Relaxed structures from a DFT study of interstitial O near the interface of monoclinic ZrO2(001) on amorphous SiO2

They can include metastable forms and reference structures, such as a clean host or a free molecule. Learned potentials proposed many of the starting structures, and made any amorphous part.

A periodic cell (O179Si39Zr50, charge +1, net moment 1 μB), relaxed in r2SCAN:
268
Lattice="11.5549 0 0 0.1303 11.6515 0 0 0 26.6745" pbc="T T T"
O 0.564 4.125 0.039
O 10.604 1.863 0.088
O 2.916 8.717 0.079
O 8.043 8.93 0.106
O 3.489 11.423 0.056
O 1.202 6.812 0.2
O 6.218 4.204 0.298
O 2.807 2.3 0.49
O 9.766 5.354 0.546
O 0.613 9.392 0.48
O 7.513 0.301 0.579
Zr 5.747 11.5 0.651
O 5.514 7.089 0.75
Zr 3.586 6.838 0.962
Zr 10.106 9.087 0.967
Zr 0.81 2.259 1.223
Zr 7.84 4.541 1.216
Zr 9.204 0.795 1.368
Zr 4.772 3.225 1.366
Zr 2.443 10.189 1.534
Zr 0.167 5.635 1.576
Zr 6.898 8.059 1.662
O 1.217 0.324 1.783
O 8.391 2.727 1.813
O 3.681 4.949 1.775
O 5.964 9.833 1.916
O 10.767 7.431 2.029
O 5.515 1.486 2.36
O 10.212 10.796 2.404
O 0.935 3.82 2.549
O 7.822 6.224 2.47
O 3.335 8.455 2.58
O 8.715 8.735 2.739
O 10.917 1.762 2.753
O 6.366 4.061 2.832
O 1.741 6.332 2.832
O 3.918 11.064 2.763
O 8.161 0.547 3.242
O 3.546 2.881 3.218
O 10.426 5.161 3.24
O 1.26 9.819 3.269
O 5.932 7.642 3.495
Zr 0.222 0.006 3.67
Zr 7.22 2.329 3.678
Zr 2.663 4.668 3.728
Zr 9.609 7.031 3.721
Zr 4.899 9.441 3.759
Zr 3.986 1.084 4.002
Zr 1.812 8.018 4.138
Zr 8.755 10.407 4.08
Zr 10.97 3.39 4.159
Zr 6.388 5.747 4.171
O 1.961 0.786 4.431
O 8.953 3.015 4.535
O 4.394 5.408 4.53
O 6.736 10.097 4.531
O 11.352 7.595 4.605
O 5.892 1.333 5.041
O 1.325 3.672 5.123
O 8.313 5.932 5.138
O 10.613 10.639 5.061
O 3.694 8.328 5.191
O 11.268 1.475 5.376
O 6.68 3.796 5.415
O 9.05 8.413 5.432
O 4.403 10.835 5.358
O 2.121 6.127 5.458
O 3.627 2.1 5.914
O 1.39 9.074 5.936
O 8.345 11.567 5.858
O 10.59 4.421 5.985
O 6.047 6.699 6.078
Zr 6.295 11.231 6.25
Zr 1.623 1.748 6.333
Zr 8.57 4.021 6.382
Zr 3.98 6.415 6.425
Zr 10.969 8.662 6.394
Zr 10.01 0.426 6.74
Zr 5.343 2.822 6.756
Zr 0.788 5.098 6.82
Zr 7.881 7.23 6.803
Zr 3.151 9.736 6.78
O 6.804 9.112 7.07
O 2.204 11.544 7.103
O 9.091 2.259 7.216
O 4.445 4.609 7.231
O 11.447 6.907 7.305
O 7.619 10.112 7.589
O 6.234 1.127 7.691
O 10.947 10.346 7.667
O 1.663 3.387 7.753
O 8.677 5.633 7.825
O 4.058 8.027 7.816
O 0.123 1.277 7.999
O 4.903 10.565 7.973
O 7.082 3.648 8.053
O 2.478 5.961 8.107
O 9.44 8.18 8.107
O 2.01 9.347 8.541
O 8.943 0.122 8.59
O 4.261 2.442 8.581
O 11.238 4.729 8.679
O 6.712 7.063 8.716
Zr 1.092 11.184 8.948
Zr 7.975 1.891 8.983
Zr 3.331 4.24 9.063
Zr 5.631 8.805 9.097
Zr 10.32 6.542 9.175
Zr 4.72 0.6 9.328
Zr 0.147 2.909 9.432
Zr 9.416 9.902 9.374
Zr 7.134 5.231 9.514
Zr 2.474 7.604 9.522
O 2.726 0.194 9.749
O 7.43 9.471 9.852
O 9.711 2.433 9.972
O 5.132 4.89 9.968
O 0.535 7.127 10.021
O 11.299 10.193 10.233
O 6.616 0.821 10.302
O 2.012 3.184 10.371
O 9.001 5.411 10.483
O 4.425 7.784 10.462
O 0.458 0.969 10.606
O 7.387 3.294 10.613
O 5.166 10.285 10.607
O 2.856 5.623 10.728
O 9.77 7.946 10.828
O 4.333 1.626 11.124
O 2.1 8.933 11.177
O 8.996 11.03 11.172
O 11.322 3.901 11.335
Zr 2.306 1.202 11.616
O 6.734 6.163 11.618
Zr 9.272 3.638 11.696
Zr 7.092 10.532 11.712
Zr 4.732 5.913 11.764
Zr 0.092 8.315 11.815
Zr 6.154 2.195 11.865
Zr 10.788 11.632 11.888
Zr 3.842 9.545 12.007
Zr 1.543 4.62 12.128
Zr 8.474 7.071 12.486
O 7.57 8.815 12.459
O 3.058 11.247 12.459
O 5.011 3.851 12.6
O 1.469 6.928 12.649
O 11.022 9.92 12.76
O 9.675 1.656 12.91
O 2.546 2.894 12.939
O 7.247 0.674 12.964
O 7.641 3.086 13.139
O 4.003 7.762 13.091
O 0.674 0.621 13.204
O 9.42 4.971 13.192
O 5.498 10.593 13.185
O 10.566 7.111 13.291
O 3.286 5.437 13.391
Si 4.002 3.075 13.646
O 4.768 1.57 13.688
Si 8.275 1.715 13.748
O 0.457 4.819 13.742
Si 2.712 6.934 13.685
Si 10.656 5.621 14.045
Si 5.037 0.031 14.339
O 1.564 9.874 14.317
O 8.165 7.008 14.471
Si 0.821 11.358 14.532
O 3.898 3.519 15.147
O 3.934 11.075 15.145
O 10.866 11.109 15.116
O 2.271 7.467 15.152
O 8.201 1.683 15.368
O 6.131 0.255 15.489
O 10.475 5.412 15.637
Si 1.583 8.866 15.614
O 9.03 9.213 15.644
O 1.524 0.383 15.764
Si 8.328 7.752 15.886
O 11.592 8.738 16.05
Si 10.422 9.882 16.096
Si 6.888 1.394 16.336
Si 2.908 11.191 16.374
O 5.995 2.748 16.534
O 6.867 7.914 16.529
Si 4.601 3.599 16.589
O 2.434 9.671 16.748
O 4.769 5.177 16.875
O 9.174 6.999 17.075
Si 10.372 5.918 17.171
O 3.429 0.316 17.616
O 3.511 2.977 17.596
O 0.218 6.597 17.613
O 10.308 10.474 17.576
O 4.646 7.754 17.73
O 7.214 0.777 17.79
Si 6.15 8.38 17.884
Si 4.252 6.2 18.03
O 6.373 9.972 17.967
O 10.119 4.767 18.323
O 2.674 6.07 18.267
Si 3.078 1.677 18.436
O 1.503 1.664 18.757
Si 7.075 11.168 18.806
Si 1.23 6.45 18.861
Si 10.131 10.724 19.152
O 5.059 5.717 19.344
O 6.722 7.765 19.286
O 8.529 10.8 19.448
O 10.785 0.428 19.545
O 3.995 1.716 19.747
O 1.322 7.836 19.669
Si 10.824 4.445 19.782
O 0.654 5.29 19.832
Si 0.384 1.492 19.923
O 11.172 2.898 20.048
O 10.837 9.518 19.98
O 5.99 11.473 19.965
Si 6.224 6.49 20.146
O 7.472 5.513 20.403
Si 0.73 9.04 20.541
O 1.827 10.247 20.507
Si 4.841 0.791 20.755
O 9.88 4.873 21.03
O 1.186 1.022 21.277
O 3.691 0.005 21.627
O 5.845 1.753 21.568
Si 8.403 5.03 21.631
O 5.555 6.879 21.583
Si 2.214 11.352 21.647
O 5.289 4.255 22.059
O 0.558 8.59 22.096
O 7.801 3.605 22.194
Si 6.291 3.034 22.42
Si 5.106 5.754 22.655
O 8.371 6.186 22.796
O 1.737 10.709 23.085
O 3.605 5.874 23.181
Si 0.772 9.426 23.46
O 6.096 2.516 23.954
O 6.06 5.885 23.962
O 10.898 9.9 24.035
Si 7.47 6.631 24.082
O 7.233 8.209 24.323
O 10.226 0.706 24.384
O 1.724 4.738 24.404
O 11.363 3.002 24.458
O 8.387 10.487 24.545
O 3.562 1.453 24.623
Si 3.244 5.205 24.617
O 1.368 8.474 24.63
O 10.794 5.519 24.81
Si 4.836 2.456 24.94
Si 9.913 10.863 24.852
O 4.158 3.914 25.007
Si 0.348 4.388 25.102
Si 11.205 1.624 25.242
Si 7.385 9.478 25.334
O 8.223 6.06 25.416
O 1.146 1.064 25.701
O 3.479 6.243 25.784
Si 9.786 6.248 25.837
O 6.042 10.255 25.766
Si 2.78 1.099 26.003
O 10.234 7.762 26.063
Si 1.416 8.291 26.228
O 5.266 1.854 26.404
O 10.065 10.866 26.477

A periodic cell (O179Si39Zr50, charge +2), relaxed in r2SCAN:
268
Lattice="11.5549 0 0 0.1303 11.6515 0 0 0 26.6745" pbc="T T T"
O 0.574 4.115 0.048
O 10.611 1.85 0.106
O 2.926 8.706 0.088
O 8.048 8.914 0.111
O 3.498 11.415 0.073
O 1.21 6.805 0.205
O 6.234 4.19 0.32
O 2.826 2.291 0.512
O 9.763 5.346 0.541
O 0.624 9.382 0.493
O 7.525 0.276 0.618
Zr 5.759 11.481 0.65
O 5.521 7.071 0.764
Zr 3.592 6.824 0.961
Zr 10.115 9.076 0.971
Zr 0.823 2.245 1.229
Zr 7.856 4.519 1.235
Zr 9.219 0.779 1.392
Zr 4.785 3.21 1.383
Zr 2.454 10.176 1.542
Zr 0.171 5.625 1.572
Zr 6.904 8.049 1.665
O 1.224 0.309 1.8
O 8.398 2.704 1.84
O 3.689 4.931 1.79
O 5.959 9.815 1.924
O 10.772 7.416 2.042
O 5.533 1.472 2.395
O 10.224 10.78 2.426
O 7.83 6.21 2.484
O 0.94 3.808 2.558
O 3.339 8.44 2.592
O 10.928 1.75 2.766
O 1.743 6.316 2.838
O 8.719 8.722 2.755
O 3.92 11.049 2.792
O 6.373 4.047 2.852
O 3.561 2.859 3.244
O 10.421 5.14 3.242
O 8.191 0.537 3.297
O 1.265 9.802 3.281
O 5.939 7.626 3.506
Zr 7.214 2.301 3.697
Zr 2.671 4.644 3.722
Zr 9.611 7.013 3.72
Zr 0.358 11.638 3.675
Zr 4.909 9.427 3.771
Zr 4.014 1.055 4.031
Zr 1.814 8.001 4.133
Zr 8.751 10.384 4.107
Zr 10.966 3.374 4.157
Zr 6.392 5.734 4.171
O 1.97 0.769 4.45
O 4.396 5.399 4.544
O 6.739 10.08 4.545
O 8.954 3.009 4.556
O 11.353 7.574 4.619
O 5.92 1.296 5.093
O 1.319 3.652 5.134
O 10.63 10.611 5.086
O 8.309 5.92 5.159
O 3.691 8.308 5.207
O 11.259 1.449 5.388
O 6.677 3.783 5.43
O 9.053 8.395 5.449
O 4.429 10.81 5.386
O 2.119 6.105 5.467
O 3.631 2.084 5.934
O 1.384 9.058 5.943
O 10.592 4.41 6
O 8.363 11.422 5.972
O 6.046 6.697 6.088
Zr 1.619 1.736 6.322
Zr 6.351 11.137 6.336
Zr 8.572 4.02 6.379
Zr 3.984 6.398 6.416
Zr 10.975 8.661 6.384
Zr 10.009 0.389 6.746
Zr 5.355 2.787 6.752
Zr 0.793 5.083 6.808
Zr 7.868 7.246 6.806
Zr 3.148 9.735 6.769
O 6.733 9.097 7.105
O 2.172 11.527 7.107
O 9.079 2.224 7.221
O 4.455 4.594 7.238
O 11.434 6.896 7.316
O 6.245 1.099 7.736
O 10.948 10.328 7.705
O 1.667 3.382 7.765
O 8.675 5.642 7.841
O 4.056 8.015 7.848
O 0.123 1.272 8.015
O 4.791 10.576 7.981
O 7.093 3.638 8.06
O 2.481 5.958 8.113
O 9.426 8.197 8.149
O 7.301 10.003 8.116
O 4.266 2.436 8.588
O 2.005 9.34 8.556
O 8.947 0.084 8.658
O 11.24 4.718 8.69
O 6.712 7.061 8.731
Zr 1.101 11.179 8.943
Zr 7.995 1.878 8.966
Zr 3.345 4.236 9.05
Zr 5.634 8.81 9.024
Zr 10.357 6.531 9.153
Zr 4.712 0.599 9.319
Zr 0.178 2.895 9.425
Zr 9.452 9.881 9.412
Zr 7.136 5.226 9.498
Zr 2.497 7.602 9.514
O 2.732 0.204 9.76
O 9.733 2.424 9.98
O 5.148 4.864 9.99
O 0.553 7.144 10.031
O 6.639 0.805 10.341
O 11.286 10.187 10.253
O 2.031 3.178 10.382
O 7.488 9.078 10.359
O 9.012 5.433 10.514
O 4.447 7.803 10.481
O 0.467 0.955 10.617
O 7.425 3.285 10.599
O 5.23 10.325 10.573
O 2.88 5.625 10.727
O 9.812 7.919 10.878
O 4.37 1.638 11.136
O 2.13 8.957 11.19
O 8.975 10.997 11.229
O 11.339 3.903 11.335
Zr 2.327 1.189 11.623
O 6.758 6.087 11.631
Zr 9.317 3.614 11.675
Zr 7.021 10.796 11.697
Zr 4.741 5.94 11.767
Zr 0.143 8.325 11.839
O 7.395 8.741 11.791
Zr 6.149 2.319 11.869
Zr 10.798 11.642 11.911
Zr 3.885 9.528 11.984
Zr 1.58 4.615 12.117
Zr 8.585 6.921 12.355
O 3.15 11.249 12.464
O 5.001 3.859 12.662
O 1.5 6.94 12.653
O 11.033 9.932 12.772
O 9.675 1.681 12.928
O 2.549 2.888 12.94
O 7.231 0.783 12.979
O 7.677 3.169 13.143
O 4.028 7.78 13.108
O 0.715 0.621 13.179
O 9.428 5.038 13.161
O 5.594 10.578 13.22
O 10.613 7.118 13.306
O 3.303 5.455 13.394
O 4.751 1.551 13.717
Si 3.986 3.049 13.686
O 0.478 4.801 13.725
Si 2.732 6.95 13.702
Si 8.282 1.8 13.779
Si 10.703 5.625 14.036
O 8.089 7.312 14.243
O 1.588 9.893 14.31
Si 5.06 0.024 14.369
Si 0.873 11.386 14.53
O 10.919 11.179 15.125
O 3.844 3.503 15.176
O 2.271 7.49 15.158
O 3.995 10.995 15.17
O 8.197 1.75 15.391
O 6.169 0.276 15.492
O 10.48 5.386 15.609
Si 1.579 8.891 15.615
O 9.026 9.338 15.591
O 1.615 0.427 15.718
Si 8.3 7.881 15.759
O 11.576 8.777 16.01
Si 10.435 9.947 16.087
Si 6.883 1.43 16.361
O 6.85 7.993 16.435
Si 2.948 11.196 16.379
O 5.972 2.772 16.533
Si 4.573 3.618 16.608
O 4.742 5.202 16.846
O 2.406 9.701 16.762
O 9.146 7.042 16.883
Si 10.336 5.964 17.118
O 3.474 0.343 17.6
O 3.502 3.007 17.634
O 0.163 6.667 17.579
O 10.312 10.498 17.578
O 4.645 7.778 17.671
O 7.197 0.806 17.81
Si 6.151 8.395 17.832
Si 4.219 6.237 17.994
O 6.375 9.985 17.958
O 2.633 6.133 18.195
O 10.064 4.835 18.281
Si 3.082 1.683 18.448
O 1.503 1.628 18.741
Si 1.194 6.5 18.817
Si 7.06 11.18 18.815
O 6.726 7.733 19.211
Si 10.12 10.744 19.158
O 5.003 5.748 19.318
O 8.517 10.811 19.442
O 10.764 0.451 19.549
O 1.301 7.872 19.643
Si 10.797 4.476 19.727
O 3.989 1.721 19.761
O 0.624 5.326 19.769
Si 0.373 1.511 19.906
O 11.172 2.929 19.962
O 10.819 9.537 19.986
O 5.969 11.469 19.969
Si 6.201 6.487 20.108
O 7.437 5.494 20.366
Si 0.717 9.062 20.541
O 1.805 10.277 20.506
Si 4.829 0.792 20.771
O 9.858 4.878 20.983
O 1.167 1.055 21.271
O 3.67 0.019 21.638
O 5.842 1.746 21.579
Si 8.383 5.031 21.595
O 5.547 6.878 21.551
Si 2.189 11.379 21.65
O 5.288 4.253 22.055
O 0.561 8.598 22.093
O 7.799 3.607 22.177
Si 6.292 3.034 22.421
Si 5.108 5.758 22.638
O 8.364 6.196 22.75
O 1.709 10.732 23.086
O 3.612 5.87 23.183
Si 0.769 9.431 23.462
O 6.068 5.899 23.939
O 6.11 2.518 23.959
O 10.89 9.882 24.046
Si 7.484 6.636 24.052
O 7.252 8.213 24.311
O 10.244 0.695 24.399
O 1.746 4.712 24.413
O 11.365 2.995 24.472
O 3.58 1.448 24.641
Si 3.262 5.194 24.618
O 1.378 8.485 24.633
O 8.389 10.496 24.564
O 10.823 5.521 24.817
Si 9.919 10.856 24.865
Si 4.856 2.451 24.952
O 4.181 3.91 25.023
Si 0.365 4.379 25.108
Si 11.214 1.618 25.256
Si 7.395 9.468 25.336
O 8.244 6.056 25.377
O 1.159 1.072 25.726
O 3.487 6.233 25.788
Si 9.794 6.241 25.828
O 6.049 10.241 25.774
Si 2.796 1.094 26.018
O 10.245 7.753 26.077
Si 1.425 8.286 26.229
O 5.286 1.843 26.419
O 10.072 10.855 26.493

A periodic cell (O179Si39Zr50, charge +1, net moment 1 μB), relaxed in r2SCAN:
268
Lattice="11.5549 0 0 0.1303 11.6515 0 0 0 26.6745" pbc="T T T"
O 10.621 1.841 0.107
O 0.575 4.109 0.051
O 2.924 8.693 0.101
O 8.04 8.897 0.113
O 3.505 11.403 0.075
O 1.2 6.799 0.193
O 6.241 4.179 0.311
O 2.829 2.279 0.509
O 9.764 5.343 0.533
O 0.624 9.38 0.497
O 7.531 0.249 0.646
Zr 5.76 11.471 0.679
O 5.492 7.038 0.837
Zr 3.554 6.804 1.003
Zr 10.113 9.073 0.979
Zr 0.83 2.237 1.236
Zr 7.859 4.507 1.235
Zr 9.226 0.778 1.406
Zr 4.799 3.196 1.392
Zr 0.167 5.62 1.577
Zr 2.467 10.167 1.557
Zr 6.899 8.034 1.68
O 1.236 0.304 1.796
O 8.406 2.697 1.827
O 3.671 4.89 1.772
O 5.951 9.796 1.923
O 10.769 7.411 2.03
O 5.545 1.449 2.394
O 10.231 10.771 2.42
O 7.833 6.197 2.479
O 0.94 3.802 2.558
O 3.352 8.432 2.606
O 8.721 8.722 2.749
O 10.935 1.744 2.763
O 6.37 4.028 2.841
O 1.767 6.315 2.808
O 3.933 11.04 2.8
O 10.431 5.146 3.24
O 8.234 0.555 3.324
O 3.582 2.844 3.26
O 1.273 9.796 3.279
O 5.992 7.643 3.559
Zr 7.214 2.292 3.718
Zr 2.67 4.624 3.72
Zr 9.605 7.016 3.726
Zr 0.371 11.637 3.679
Zr 4.929 9.424 3.802
Zr 4.041 1.034 4.057
Zr 1.822 7.992 4.14
Zr 8.761 10.38 4.117
Zr 10.964 3.372 4.163
Zr 6.388 5.71 4.172
O 1.98 0.758 4.451
O 8.954 3.039 4.541
O 4.379 5.42 4.499
O 6.753 10.141 4.515
O 11.349 7.58 4.604
O 5.933 1.302 5.098
O 1.324 3.649 5.132
O 10.65 10.623 5.078
O 8.309 5.949 5.151
O 3.696 8.295 5.209
O 11.266 1.465 5.378
O 6.679 3.781 5.416
O 2.108 6.103 5.449
O 9.05 8.423 5.432
O 4.448 10.796 5.404
O 3.633 2.061 5.943
O 1.386 9.048 5.937
O 10.593 4.418 5.995
O 8.389 11.37 6.019
O 6.034 6.538 6.108
Zr 1.625 1.732 6.324
Zr 8.563 4.059 6.378
Zr 3.979 6.389 6.417
Zr 10.968 8.675 6.379
Zr 6.403 11.018 6.428
Zr 10.024 0.414 6.746
Zr 5.369 2.756 6.742
Zr 0.792 5.091 6.806
Zr 7.806 7.314 6.792
Zr 3.152 9.731 6.771
O 6.504 8.954 6.918
O 2.152 11.518 7.096
O 9.06 2.245 7.189
O 4.409 4.555 7.196
O 11.425 6.905 7.301
O 6.256 1.08 7.737
O 10.942 10.333 7.689
O 1.664 3.386 7.761
O 8.662 5.665 7.836
O 4.038 8.007 7.852
O 0.133 1.287 8.004
O 7.081 3.647 8.044
O 4.751 10.594 7.993
O 2.477 5.958 8.097
O 9.41 8.218 8.13
O 7.324 10.154 8.403
O 1.992 9.345 8.548
O 4.28 2.433 8.588
O 9.06 0.172 8.676
O 11.241 4.734 8.684
O 6.718 7.07 8.727
Zr 1.084 11.174 8.941
Zr 7.991 1.89 8.951
Zr 3.348 4.231 9.028
Zr 5.697 8.849 8.964
Zr 10.346 6.551 9.134
Zr 4.717 0.595 9.321
Zr 0.178 2.907 9.415
Zr 9.366 9.912 9.374
Zr 7.146 5.237 9.478
Zr 2.515 7.611 9.497
O 2.72 0.212 9.757
O 9.73 2.474 9.957
O 5.146 4.892 9.953
O 0.55 7.161 10.003
O 11.259 10.201 10.242
O 6.64 0.828 10.343
O 2.033 3.184 10.374
O 9.016 5.441 10.513
O 4.449 7.814 10.48
O 7.465 9.026 10.46
O 0.455 0.971 10.607
O 7.42 3.3 10.587
O 5.228 10.342 10.571
O 2.873 5.631 10.702
O 9.804 7.912 10.867
O 4.362 1.637 11.141
O 2.119 8.979 11.168
O 8.946 11.006 11.208
O 11.344 3.912 11.334
Zr 2.317 1.195 11.612
O 6.759 6.092 11.612
Zr 9.316 3.624 11.663
Zr 4.74 5.978 11.721
Zr 7 10.784 11.689
Zr 0.131 8.341 11.8
Zr 6.148 2.325 11.854
O 7.4 8.733 11.907
Zr 10.781 11.631 11.875
Zr 3.872 9.54 11.96
Zr 1.583 4.627 12.095
Zr 8.584 6.919 12.345
O 3.135 11.259 12.465
O 4.995 3.868 12.631
O 1.494 6.959 12.622
O 11.017 9.935 12.763
O 9.665 1.68 12.907
O 2.541 2.899 12.935
O 7.218 0.783 12.976
O 7.672 3.174 13.134
O 4.014 7.815 13.108
O 0.688 0.621 13.168
O 9.44 5.034 13.162
O 5.574 10.588 13.217
O 10.611 7.128 13.295
O 3.307 5.478 13.36
O 4.742 1.568 13.721
Si 3.986 3.069 13.661
O 0.497 4.825 13.721
Si 2.724 6.966 13.673
Si 8.274 1.8 13.758
Si 10.713 5.637 14.022
O 8.09 7.268 14.26
O 1.568 9.892 14.299
Si 5.042 0.036 14.357
Si 0.845 11.382 14.512
O 3.867 3.548 15.149
O 2.253 7.484 15.138
O 10.896 11.167 15.123
O 3.976 11.013 15.165
O 8.19 1.748 15.375
O 6.15 0.276 15.489
O 10.491 5.399 15.601
Si 1.563 8.884 15.594
O 9.008 9.319 15.601
O 1.582 0.419 15.711
Si 8.289 7.855 15.76
O 11.562 8.764 16
Si 10.42 9.932 16.078
Si 6.879 1.428 16.343
O 6.841 7.974 16.445
Si 2.921 11.191 16.364
O 5.97 2.771 16.532
Si 4.573 3.62 16.59
O 2.391 9.691 16.745
O 4.748 5.197 16.87
O 9.132 7.027 16.899
Si 10.332 5.96 17.111
O 3.437 0.326 17.601
O 3.486 2.991 17.592
O 0.15 6.671 17.589
O 10.309 10.48 17.575
O 4.634 7.778 17.678
O 7.202 0.803 17.794
Si 6.142 8.391 17.834
Si 4.209 6.236 18.002
O 6.372 9.982 17.953
O 2.622 6.128 18.194
O 10.067 4.821 18.27
Si 3.068 1.682 18.427
O 1.491 1.649 18.737
Si 1.186 6.497 18.819
Si 7.059 11.182 18.8
O 6.709 7.739 19.222
Si 10.117 10.738 19.151
O 4.979 5.759 19.339
O 8.514 10.811 19.436
O 10.761 0.447 19.536
O 3.985 1.73 19.735
Si 10.788 4.472 19.722
O 1.297 7.865 19.651
O 0.617 5.318 19.77
Si 0.364 1.511 19.9
O 11.154 2.925 19.971
O 10.816 9.537 19.99
O 5.968 11.48 19.953
Si 6.185 6.494 20.119
O 7.42 5.496 20.364
Si 0.715 9.061 20.544
O 1.802 10.275 20.499
Si 4.824 0.805 20.749
O 9.843 4.883 20.971
O 1.16 1.052 21.263
O 3.666 0.029 21.617
O 5.833 1.762 21.559
Si 8.372 5.036 21.591
O 5.542 6.885 21.567
Si 2.187 11.38 21.641
O 5.277 4.259 22.06
O 0.566 8.599 22.095
O 7.788 3.613 22.174
Si 6.281 3.038 22.42
Si 5.103 5.762 22.654
O 8.358 6.205 22.739
O 1.715 10.733 23.077
O 3.612 5.88 23.204
Si 0.773 9.434 23.466
O 6.075 5.893 23.944
O 6.105 2.506 23.95
O 10.892 9.888 24.035
Si 7.486 6.64 24.052
O 7.243 8.215 24.31
O 10.243 0.693 24.399
O 1.751 4.708 24.421
O 11.374 2.988 24.474
O 3.583 1.438 24.643
Si 3.265 5.194 24.639
O 1.386 8.495 24.637
O 8.391 10.486 24.564
O 10.826 5.514 24.813
Si 9.92 10.853 24.868
Si 4.858 2.442 24.957
O 4.186 3.903 25.014
Si 0.368 4.374 25.114
Si 11.221 1.609 25.26
Si 7.392 9.466 25.345
O 8.253 6.056 25.365
O 1.165 1.053 25.715
O 3.494 6.225 25.812
Si 9.801 6.242 25.826
O 6.051 10.244 25.778
Si 2.8 1.08 26.022
O 10.246 7.757 26.062
Si 1.424 8.286 26.236
O 5.294 1.834 26.419
O 10.075 10.849 26.489
